Relaxed structures from a DFT study of SiCl4 adsorbed on Ru/Si-terminated CsCl-type RuSi(110) precovered with 6.2 Cl per nm²

They can include metastable forms and reference structures, such as a clean host or a free molecule. Learned potentials proposed many of the starting structures, and made any amorphous part.

A slab (Cl6Ru32Si32), relaxed in rev-vdW-DF2 with the first 32 atoms held:
70
Lattice="10.1525 0 0 -3.3842 9.5719 0 0 0 22.5" pbc="T T F"
Ru 0.846 1.196 6
Si 3.384 1.196 6
Ru 5.922 1.196 6
Si 8.46 1.196 6
Si 0 3.59 6
Ru 2.538 3.59 6
Si 5.076 3.59 6
Ru 7.614 3.59 6
Ru -0.846 5.982 6
Si 1.692 5.982 6
Ru 4.23 5.982 6
Si 6.768 5.982 6
Si -1.692 8.375 6
Ru 0.846 8.375 6
Si 3.384 8.375 6
Ru 5.922 8.375 6
Si 0 0 8.072
Ru 2.538 0 8.072
Si 5.076 0 8.072
Ru 7.614 0 8.072
Ru -0.846 2.393 8.072
Si 1.692 2.393 8.072
Ru 4.23 2.393 8.072
Si 6.768 2.393 8.072
Si -1.692 4.786 8.072
Ru 0.846 4.786 8.072
Si 3.384 4.786 8.072
Ru 5.922 4.786 8.072
Ru -2.538 7.179 8.072
Si 0 7.179 8.072
Ru 2.538 7.179 8.072
Si 5.076 7.179 8.072
Ru 0.849 1.204 10.069
Ru 5.965 1.191 10.088
Si -0.007 3.563 10.148
Ru 2.554 3.576 10.053
Ru 7.635 3.59 10.127
Ru -0.873 6.006 10.087
Ru 4.234 5.994 10.083
Ru 0.85 8.378 10.093
Ru 5.903 8.393 10.13
Si 3.409 1.197 10.178
Si 8.489 1.176 10.235
Si 5.078 3.603 10.16
Si 1.696 5.967 10.156
Si 6.771 5.998 10.217
Si -1.707 8.4 10.192
Si 3.361 8.377 10.225
Ru 2.51 0.07 12.123
Ru 4.251 2.458 12.113
Ru 0.845 4.724 12.055
Ru 5.856 4.787 12.142
Si -0.006 7.147 12.149
Ru 2.448 7.149 12.143
Si 5.064 7.144 12.147
Si 6.82 2.334 12.189
Ru -0.774 2.381 12.177
Si 1.734 2.391 12.154
Ru -2.453 7.21 12.191
Si 8.426 4.853 12.293
Ru 4.182 9.547 12.252
Si 3.35 4.809 12.405
Si 1.626 9.515 12.46
Si 6.735 9.564 12.527
Cl 5.833 3.119 14.172
Cl -0.961 3.876 14.264
Cl 2.917 5.88 14.382
Cl 7.187 8.292 14.41
Cl 0.476 9.513 14.398
Cl 4.068 9.543 14.616

A slab (Cl6Ru32Si32), relaxed in rev-vdW-DF2 with the first 32 atoms held:
70
Lattice="10.1525 0 0 -3.3842 9.5719 0 0 0 22.5" pbc="T T F"
Ru 0.846 1.196 6
Si 3.384 1.196 6
Ru 5.922 1.196 6
Si 8.46 1.196 6
Si 0 3.59 6
Ru 2.538 3.59 6
Si 5.076 3.59 6
Ru 7.614 3.59 6
Ru -0.846 5.982 6
Si 1.692 5.982 6
Ru 4.23 5.982 6
Si 6.768 5.982 6
Si -1.692 8.375 6
Ru 0.846 8.375 6
Si 3.384 8.375 6
Ru 5.922 8.375 6
Si 0 0 8.072
Ru 2.538 0 8.072
Si 5.076 0 8.072
Ru 7.614 0 8.072
Ru -0.846 2.393 8.072
Si 1.692 2.393 8.072
Ru 4.23 2.393 8.072
Si 6.768 2.393 8.072
Si -1.692 4.786 8.072
Ru 0.846 4.786 8.072
Si 3.384 4.786 8.072
Ru 5.922 4.786 8.072
Ru -2.538 7.179 8.072
Si 0 7.179 8.072
Ru 2.538 7.179 8.072
Si 5.076 7.179 8.072
Ru 0.826 1.205 10.09
Ru 5.916 1.202 10.121
Ru 2.537 3.58 10.078
Ru 7.607 3.594 10.121
Ru -0.864 5.986 10.06
Si 1.677 5.993 10.133
Ru 4.239 5.987 10.078
Ru 0.837 8.391 10.06
Ru 5.907 8.391 10.09
Si 3.376 1.194 10.194
Si 8.467 1.192 10.233
Si -0.009 3.577 10.19
Si 5.08 3.587 10.204
Si 6.768 5.991 10.194
Si -1.7 8.381 10.156
Si 3.393 8.388 10.19
Ru 0.877 4.796 12.08
Si 3.403 4.772 12.085
Ru 2.539 7.146 12.08
Ru -2.48 7.182 12.124
Ru -0.83 9.516 12.124
Ru -0.774 2.4 12.194
Ru 4.216 2.353 12.163
Si 6.766 2.395 12.172
Ru 5.955 4.812 12.163
Si 0.014 7.169 12.231
Ru 4.247 9.501 12.194
Si 10.117 0.025 12.309
Si 5.086 0 12.386
Si 1.708 2.386 12.407
Si -1.689 4.777 12.386
Si 5.088 7.167 12.407
Cl 0.97 6.493 14.242
Cl -2.301 8.806 14.253
Cl 6.317 0.031 14.38
Cl 2.922 2.51 14.386
Cl 8.845 3.606 14.38
Cl 5.375 5.981 14.386

A slab (Cl6Ru32Si32), relaxed in rev-vdW-DF2 with the first 32 atoms held:
70
Lattice="10.1525 0 0 -3.3842 9.5719 0 0 0 22.5" pbc="T T F"
Ru 0.846 1.196 6
Si 3.384 1.196 6
Ru 5.922 1.196 6
Si 8.46 1.196 6
Si 0 3.59 6
Ru 2.538 3.59 6
Si 5.076 3.59 6
Ru 7.614 3.59 6
Ru -0.846 5.982 6
Si 1.692 5.982 6
Ru 4.23 5.982 6
Si 6.768 5.982 6
Si -1.692 8.375 6
Ru 0.846 8.375 6
Si 3.384 8.375 6
Ru 5.922 8.375 6
Si 0 0 8.072
Ru 2.538 0 8.072
Si 5.076 0 8.072
Ru 7.614 0 8.072
Ru -0.846 2.393 8.072
Si 1.692 2.393 8.072
Ru 4.23 2.393 8.072
Si 6.768 2.393 8.072
Si -1.692 4.786 8.072
Ru 0.846 4.786 8.072
Si 3.384 4.786 8.072
Ru 5.922 4.786 8.072
Ru -2.538 7.179 8.072
Si 0 7.179 8.072
Ru 2.538 7.179 8.072
Si 5.076 7.179 8.072
Ru 0.819 1.202 10.065
Ru 5.938 1.173 10.089
Si 0.001 3.583 10.148
Ru 2.552 3.591 10.077
Ru 7.596 3.588 10.135
Ru -0.879 5.984 10.074
Ru 4.24 5.994 10.112
Ru 0.855 8.352 10.095
Ru 5.895 8.396 10.138
Si 3.374 1.198 10.158
Si 8.456 1.217 10.228
Si 5.091 3.585 10.189
Si 1.693 5.992 10.168
Si 6.755 5.994 10.228
Si -1.704 8.369 10.154
Si 3.389 8.378 10.22
Si 5.08 0.018 12.137
Ru 4.259 2.342 12.106
Ru 0.862 4.748 12.075
Ru -0.851 9.542 12.068
Ru 7.595 0.025 12.248
Ru -0.757 2.441 12.162
Si 3.368 4.79 12.158
Ru 5.843 4.778 12.203
Si -1.698 4.893 12.217
Ru 2.556 7.139 12.17
Ru -2.455 7.208 12.166
Si 5.092 7.17 12.225
Si -0.024 0.09 12.295
Si 1.742 2.366 12.345
Si 0.029 7.147 12.332
Si 6.797 2.404 12.389
Cl -0.594 4.039 14.194
Cl -2.528 8.716 14.241
Cl 1.168 7.353 14.329
Cl 2.815 2.423 14.354
Cl 6.331 3.522 14.36
Cl 4.196 9.534 14.613

A slab (Cl6Ru32Si32), relaxed in rev-vdW-DF2 with the first 32 atoms held:
70
Lattice="10.1525 0 0 -3.3842 9.5719 0 0 0 22.5" pbc="T T F"
Ru 0.846 1.196 6
Si 3.384 1.196 6
Ru 5.922 1.196 6
Si 8.46 1.196 6
Si 0 3.59 6
Ru 2.538 3.59 6
Si 5.076 3.59 6
Ru 7.614 3.59 6
Ru -0.846 5.982 6
Si 1.692 5.982 6
Ru 4.23 5.982 6
Si 6.768 5.982 6
Si -1.692 8.375 6
Ru 0.846 8.375 6
Si 3.384 8.375 6
Ru 5.922 8.375 6
Si 0 0 8.072
Ru 2.538 0 8.072
Si 5.076 0 8.072
Ru 7.614 0 8.072
Ru -0.846 2.393 8.072
Si 1.692 2.393 8.072
Ru 4.23 2.393 8.072
Si 6.768 2.393 8.072
Si -1.692 4.786 8.072
Ru 0.846 4.786 8.072
Si 3.384 4.786 8.072
Ru 5.922 4.786 8.072
Ru -2.538 7.179 8.072
Si 0 7.179 8.072
Ru 2.538 7.179 8.072
Si 5.076 7.179 8.072
Ru 2.527 3.582 10.037
Ru 4.247 6.003 10.047
Ru 0.844 1.195 10.068
Ru 5.957 1.2 10.084
Si -0.002 3.564 10.147
Ru -0.867 6.001 10.103
Ru 0.854 8.37 10.109
Ru 5.929 8.383 10.125
Si 3.397 1.205 10.164
Si 8.489 1.169 10.223
Si 5.051 3.625 10.172
Ru 7.618 3.594 10.158
Si 1.718 5.946 10.22
Si 6.764 5.987 10.219
Si -1.707 8.391 10.194
Si 3.372 8.366 10.168
Ru 2.511 0.064 12.108
Si 1.768 2.399 12.146
Ru 4.231 2.471 12.09
Ru 0.827 4.697 12.111
Si 5.089 7.061 12.15
Si 6.86 2.255 12.217
Ru -0.761 2.367 12.168
Ru 5.805 4.777 12.172
Si 8.381 4.876 12.24
Si 0.029 7.118 12.167
Ru -2.459 7.216 12.202
Ru 2.552 7.179 12.163
Ru 4.129 9.488 12.186
Si 5.009 0.032 12.311
Si 10.096 0.006 12.453
Si 3.259 4.79 12.835
Cl 6.011 3.129 14.161
Cl -0.79 3.973 14.196
Cl 3.76 8.175 14.285
Cl 0.552 9.523 14.329
Cl -2.958 8.373 14.395
Cl 3.115 4.678 14.945

A slab (Cl10Ru32Si33), relaxed in rev-vdW-DF2 with the first 32 atoms held:
75
Lattice="10.1525 0 0 -3.3842 9.5719 0 0 0 27.5" pbc="T T F"
Ru 0.846 1.196 6
Si 3.384 1.196 6
Ru 5.922 1.196 6
Si 8.46 1.196 6
Si 0 3.59 6
Ru 2.538 3.59 6
Si 5.076 3.59 6
Ru 7.614 3.59 6
Ru -0.846 5.982 6
Si 1.692 5.982 6
Ru 4.23 5.982 6
Si 6.768 5.982 6
Si -1.692 8.375 6
Ru 0.846 8.375 6
Si 3.384 8.375 6
Ru 5.922 8.375 6
Si 0 0 8.072
Ru 2.538 0 8.072
Si 5.076 0 8.072
Ru 7.614 0 8.072
Ru -0.846 2.393 8.072
Si 1.692 2.393 8.072
Ru 4.23 2.393 8.072
Si 6.768 2.393 8.072
Si -1.692 4.786 8.072
Ru 0.846 4.786 8.072
Si 3.384 4.786 8.072
Ru 5.922 4.786 8.072
Ru -2.538 7.179 8.072
Si 0 7.179 8.072
Ru 2.538 7.179 8.072
Si 5.076 7.179 8.072
Ru 0.846 8.374 10.044
Ru 0.826 1.209 10.109
Si 3.409 1.201 10.148
Ru 5.93 1.209 10.094
Ru 2.537 3.591 10.095
Ru 7.613 3.59 10.129
Ru -0.854 5.969 10.094
Ru 4.25 5.969 10.108
Ru 5.923 8.375 10.069
Si 8.454 1.167 10.196
Si -0.028 3.581 10.206
Si 5.102 3.6 10.207
Si 1.668 5.979 10.151
Si 6.774 6.012 10.197
Si -1.677 8.39 10.177
Si 3.369 8.36 10.176
Ru 2.623 0.051 12.094
Ru 4.246 2.364 12.134
Ru 0.828 4.819 12.137
Ru 2.462 7.128 12.096
Ru -2.532 7.277 12.131
Ru 4.226 9.474 12.129
Ru 9.224 2.322 12.199
Si 1.641 2.446 12.168
Si 6.725 2.429 12.217
Si 3.428 4.737 12.178
Si -1.651 4.753 12.214
Ru 6.003 4.859 12.203
Si -0.033 7.21 12.374
Si 5.095 7.215 12.362
Si 1.728 9.544 12.368
Si 6.75 9.537 12.359
Cl 2.775 1.806 14.185
Cl 2.264 5.324 14.211
Cl 6.217 0 14.387
Cl 9.739 1.09 14.364
Cl 5.484 6.096 14.368
Cl -1.123 7.195 14.395
Cl 8.408 4.059 15.958
Cl 5.258 3.059 16.327
Si 7.09 3.137 17.212
Cl 7.739 1.251 17.613
Cl 6.962 4.201 18.942

A slab (Cl10Ru32Si33), relaxed in rev-vdW-DF2 with the first 32 atoms held:
75
Lattice="10.1525 0 0 -3.3842 9.5719 0 0 0 27.5" pbc="T T F"
Ru 0.846 1.196 6
Si 3.384 1.196 6
Ru 5.922 1.196 6
Si 8.46 1.196 6
Si 0 3.59 6
Ru 2.538 3.59 6
Si 5.076 3.59 6
Ru 7.614 3.59 6
Ru -0.846 5.982 6
Si 1.692 5.982 6
Ru 4.23 5.982 6
Si 6.768 5.982 6
Si -1.692 8.375 6
Ru 0.846 8.375 6
Si 3.384 8.375 6
Ru 5.922 8.375 6
Si 0 0 8.072
Ru 2.538 0 8.072
Si 5.076 0 8.072
Ru 7.614 0 8.072
Ru -0.846 2.393 8.072
Si 1.692 2.393 8.072
Ru 4.23 2.393 8.072
Si 6.768 2.393 8.072
Si -1.692 4.786 8.072
Ru 0.846 4.786 8.072
Si 3.384 4.786 8.072
Ru 5.922 4.786 8.072
Ru -2.538 7.179 8.072
Si 0 7.179 8.072
Ru 2.538 7.179 8.072
Si 5.076 7.179 8.072
Ru 0.828 1.204 10.088
Ru 5.915 1.203 10.122
Ru 2.537 3.579 10.079
Ru 7.606 3.593 10.122
Ru -0.864 5.986 10.059
Si 1.676 5.994 10.135
Ru 4.239 5.987 10.08
Ru 0.836 8.391 10.059
Ru 5.907 8.391 10.089
Si 3.377 1.193 10.194
Si 8.466 1.191 10.232
Si -0.008 3.577 10.186
Si 5.079 3.587 10.207
Si 6.767 5.99 10.193
Si -1.699 8.38 10.156
Si 3.391 8.389 10.188
Ru 0.875 4.794 12.077
Si 3.401 4.773 12.087
Ru -2.479 7.182 12.123
Ru 2.536 7.151 12.079
Ru -0.83 9.515 12.124
Ru -0.77 2.398 12.188
Ru 4.215 2.353 12.165
Si 6.765 2.396 12.178
Ru 5.955 4.812 12.165
Si 0.016 7.166 12.243
Ru 4.246 9.502 12.192
Si 10.117 0.024 12.31
Si 5.086 0.002 12.387
Si 1.706 2.382 12.396
Si 8.461 4.779 12.375
Si 5.087 7.172 12.401
Cl 0.945 6.497 14.256
Cl -2.308 8.799 14.257
Cl 6.319 0.009 14.38
Cl 2.905 2.507 14.386
Cl -1.265 3.609 14.359
Cl 5.356 6.013 14.376
Cl 5.736 3.091 16.49
Cl 7.846 5.579 17.183
Cl 8.726 2.421 17.782
Si 7.178 3.745 17.772
Cl 6.397 3.888 19.646

A slab (Cl10Ru32Si33), relaxed in rev-vdW-DF2 with the first 32 atoms held:
75
Lattice="10.1525 0 0 -3.3842 9.5719 0 0 0 27.5" pbc="T T F"
Ru 0.846 1.196 6
Si 3.384 1.196 6
Ru 5.922 1.196 6
Si 8.46 1.196 6
Si 0 3.59 6
Ru 2.538 3.59 6
Si 5.076 3.59 6
Ru 7.614 3.59 6
Ru -0.846 5.982 6
Si 1.692 5.982 6
Ru 4.23 5.982 6
Si 6.768 5.982 6
Si -1.692 8.375 6
Ru 0.846 8.375 6
Si 3.384 8.375 6
Ru 5.922 8.375 6
Si 0 0 8.072
Ru 2.538 0 8.072
Si 5.076 0 8.072
Ru 7.614 0 8.072
Ru -0.846 2.393 8.072
Si 1.692 2.393 8.072
Ru 4.23 2.393 8.072
Si 6.768 2.393 8.072
Si -1.692 4.786 8.072
Ru 0.846 4.786 8.072
Si 3.384 4.786 8.072
Ru 5.922 4.786 8.072
Ru -2.538 7.179 8.072
Si 0 7.179 8.072
Ru 2.538 7.179 8.072
Si 5.076 7.179 8.072
Ru -0.841 5.972 10.033
Ru 5.922 8.386 10.048
Ru 0.873 1.181 10.096
Ru 5.921 1.219 10.138
Si -0.003 3.608 10.142
Ru 2.557 3.578 10.115
Ru 7.606 3.6 10.075
Ru 4.22 5.982 10.103
Ru 0.872 8.411 10.069
Si 3.391 1.179 10.215
Si 8.462 1.197 10.172
Si 5.076 3.576 10.208
Si 1.653 6.031 10.23
Si 6.76 5.984 10.166
Si -1.664 8.341 10.184
Si 3.401 8.368 10.194
Ru -0.835 2.446 12.07
Ru 0.78 4.791 12.122
Si 3.371 4.807 12.13
Ru 7.606 7.159 12.086
Ru 4.316 9.545 12.127
Si 1.719 2.351 12.204
Ru 4.213 2.374 12.228
Ru 5.896 4.826 12.155
Ru 2.507 7.242 12.183
Ru -0.868 9.455 12.19
Si 1.588 9.516 12.203
Si 6.777 2.341 12.301
Si 8.442 4.809 12.27
Si 6.719 9.552 12.266
Si 5.031 7.152 12.434
Si 0.041 7.109 12.858
Cl 0.732 3.185 14.202
Cl 7.176 1.204 14.333
Cl 7.228 4.849 14.328
Cl -2.309 9.432 14.3
Cl 3.74 7.024 14.423
Cl 4.15 3.075 14.83
Cl -0.097 6.85 14.958
Cl 4.37 0.057 16.282
Si 4.251 2.039 16.637
Cl 5.882 2.728 17.626
Cl 2.555 2.488 17.66

A slab (Cl10Ru32Si33), relaxed in rev-vdW-DF2 with the first 32 atoms held:
75
Lattice="10.1525 0 0 -3.3842 9.5719 0 0 0 27.5" pbc="T T F"
Ru 0.846 1.196 6
Si 3.384 1.196 6
Ru 5.922 1.196 6
Si 8.46 1.196 6
Si 0 3.59 6
Ru 2.538 3.59 6
Si 5.076 3.59 6
Ru 7.614 3.59 6
Ru -0.846 5.982 6
Si 1.692 5.982 6
Ru 4.23 5.982 6
Si 6.768 5.982 6
Si -1.692 8.375 6
Ru 0.846 8.375 6
Si 3.384 8.375 6
Ru 5.922 8.375 6
Si 0 0 8.072
Ru 2.538 0 8.072
Si 5.076 0 8.072
Ru 7.614 0 8.072
Ru -0.846 2.393 8.072
Si 1.692 2.393 8.072
Ru 4.23 2.393 8.072
Si 6.768 2.393 8.072
Si -1.692 4.786 8.072
Ru 0.846 4.786 8.072
Si 3.384 4.786 8.072
Ru 5.922 4.786 8.072
Ru -2.538 7.179 8.072
Si 0 7.179 8.072
Ru 2.538 7.179 8.072
Si 5.076 7.179 8.072
Ru 0.827 8.391 10.045
Ru 0.828 1.232 10.101
Ru 5.931 1.209 10.094
Ru 2.526 3.606 10.089
Ru 7.628 3.579 10.124
Ru -0.859 5.985 10.101
Ru 4.253 5.976 10.106
Ru 5.925 8.391 10.078
Si 3.384 1.199 10.155
Si 8.472 1.179 10.227
Si -0.004 3.592 10.221
Si 5.089 3.587 10.207
Si 1.669 5.989 10.155
Si 6.775 5.989 10.195
Si -1.699 8.393 10.189
Si 3.378 8.381 10.151
Ru 2.601 0.015 12.112
Ru 4.235 2.333 12.131
Si 3.385 4.726 12.136
Ru -2.495 7.197 12.142
Ru 2.505 7.182 12.055
Ru 4.244 9.479 12.142
Si 6.745 2.389 12.211
Ru 9.295 2.372 12.245
Si -1.682 4.781 12.198
Ru 0.905 4.798 12.157
Ru 5.974 4.789 12.17
Si 1.64 2.428 12.278
Si 5.075 7.164 12.273
Si 1.716 9.549 12.309
Si -0.01 7.195 12.372
Si 6.742 9.533 12.43
Cl 2.735 1.746 14.213
Cl 5.146 5.926 14.277
Cl 0.529 6.121 14.34
Cl 2.837 9.319 14.319
Cl -2.898 8.527 14.386
Cl 9.192 2.448 14.618
Cl 5.723 2.891 16.17
Cl 2.754 4.345 16.661
Si 4.576 3.946 17.486
Cl 5.509 5.698 17.939
Cl 4.319 2.847 19.179

A slab (Cl10Ru32Si33), relaxed in rev-vdW-DF2 with the first 32 atoms held:
75
Lattice="10.1525 0 0 -3.3842 9.5719 0 0 0 27.5" pbc="T T F"
Ru 0.846 1.196 6
Si 3.384 1.196 6
Ru 5.922 1.196 6
Si 8.46 1.196 6
Si 0 3.59 6
Ru 2.538 3.59 6
Si 5.076 3.59 6
Ru 7.614 3.59 6
Ru -0.846 5.982 6
Si 1.692 5.982 6
Ru 4.23 5.982 6
Si 6.768 5.982 6
Si -1.692 8.375 6
Ru 0.846 8.375 6
Si 3.384 8.375 6
Ru 5.922 8.375 6
Si 0 0 8.072
Ru 2.538 0 8.072
Si 5.076 0 8.072
Ru 7.614 0 8.072
Ru -0.846 2.393 8.072
Si 1.692 2.393 8.072
Ru 4.23 2.393 8.072
Si 6.768 2.393 8.072
Si -1.692 4.786 8.072
Ru 0.846 4.786 8.072
Si 3.384 4.786 8.072
Ru 5.922 4.786 8.072
Ru -2.538 7.179 8.072
Si 0 7.179 8.072
Ru 2.538 7.179 8.072
Si 5.076 7.179 8.072
Ru 0.842 1.192 10.109
Ru 5.931 1.21 10.076
Ru 2.51 3.62 10.071
Si 5.064 3.591 10.138
Ru 7.628 3.595 10.105
Ru -0.857 6.002 10.095
Ru 4.244 5.984 10.084
Ru 0.839 8.41 10.071
Si 3.391 8.382 10.135
Ru 5.959 8.353 10.122
Si 3.354 1.199 10.178
Si 8.474 1.202 10.209
Si 0.006 3.597 10.219
Si 1.656 5.998 10.183
Si 6.795 5.961 10.211
Si -1.665 8.363 10.242
Ru 4.216 2.41 12.079
Ru 5.898 4.692 12.124
Ru 2.556 7.235 12.069
Ru 4.168 9.552 12.122
Si 5.049 0.005 12.158
Si 10.146 0.008 12.182
Si 6.784 2.325 12.163
Ru -0.774 2.386 12.18
Ru 0.885 4.804 12.178
Si 3.328 4.787 12.208
Si 5.158 7.106 12.198
Ru -2.525 7.157 12.248
Ru -0.789 9.561 12.193
Si 8.394 4.727 12.399
Si 1.685 2.359 12.474
Si 0.043 7.182 12.515
Cl 4.137 7.808 14.144
Cl 4.434 4.277 14.227
Cl 2.143 1.21 14.42
Cl 8.686 3.509 14.363
Cl 0.616 6.123 14.431
Cl 7.498 7.24 14.617
Cl 5.755 1.051 15.674
Cl 8.996 0.587 16.358
Si 7.204 1.179 17.117
Cl 7.314 3.106 17.756
Cl 3.304 9.532 18.661

A slab (Cl10Ru32Si33), relaxed in rev-vdW-DF2 with the first 32 atoms held:
75
Lattice="10.1525 0 0 -3.3842 9.5719 0 0 0 27.5" pbc="T T F"
Ru 0.846 1.196 6
Si 3.384 1.196 6
Ru 5.922 1.196 6
Si 8.46 1.196 6
Si 0 3.59 6
Ru 2.538 3.59 6
Si 5.076 3.59 6
Ru 7.614 3.59 6
Ru -0.846 5.982 6
Si 1.692 5.982 6
Ru 4.23 5.982 6
Si 6.768 5.982 6
Si -1.692 8.375 6
Ru 0.846 8.375 6
Si 3.384 8.375 6
Ru 5.922 8.375 6
Si 0 0 8.072
Ru 2.538 0 8.072
Si 5.076 0 8.072
Ru 7.614 0 8.072
Ru -0.846 2.393 8.072
Si 1.692 2.393 8.072
Ru 4.23 2.393 8.072
Si 6.768 2.393 8.072
Si -1.692 4.786 8.072
Ru 0.846 4.786 8.072
Si 3.384 4.786 8.072
Ru 5.922 4.786 8.072
Ru -2.538 7.179 8.072
Si 0 7.179 8.072
Ru 2.538 7.179 8.072
Si 5.076 7.179 8.072
Ru 0.828 1.204 10.088
Ru 5.915 1.204 10.121
Ru 2.537 3.579 10.078
Ru 7.606 3.594 10.122
Ru -0.864 5.986 10.059
Si 1.676 5.994 10.134
Ru 4.238 5.987 10.08
Ru 0.836 8.391 10.058
Ru 5.907 8.391 10.089
Si 3.377 1.193 10.194
Si 8.466 1.191 10.232
Si -0.008 3.577 10.186
Si 5.079 3.587 10.207
Si 6.767 5.99 10.193
Si -1.699 8.38 10.156
Si 3.391 8.389 10.188
Ru 0.876 4.794 12.077
Si 3.401 4.773 12.087
Ru -2.479 7.182 12.123
Ru 2.536 7.152 12.078
Ru -0.83 9.515 12.124
Ru -0.77 2.398 12.187
Ru 4.216 2.353 12.165
Si 6.765 2.397 12.177
Ru 5.955 4.812 12.164
Si 0.016 7.166 12.243
Ru 4.247 9.502 12.191
Si 10.117 0.024 12.309
Si 5.085 0.002 12.387
Si 1.707 2.382 12.396
Si 8.461 4.779 12.374
Si 5.088 7.173 12.4
Cl 0.945 6.497 14.256
Cl -2.308 8.799 14.257
Cl 6.319 0.011 14.379
Cl 2.908 2.508 14.386
Cl -1.264 3.607 14.358
Cl 5.354 6.014 14.374
Cl 5.76 3.112 16.5
Cl 7.856 5.623 17.154
Cl 8.751 2.481 17.806
Si 7.196 3.796 17.772
Cl 6.412 3.965 19.643
